Simulation summary

BLYP predicts that tetragonal Fe9Pt2Pd (P4/mmm) (+4.5% biaxial strain in the (100) plane) has a density of states within about 0.4 eV of the Fermi level of 0.952 states/eV per atom, a spin polarisation near the Fermi level of -61.67 % and a largest spin moment on one atom of 2.869 μB.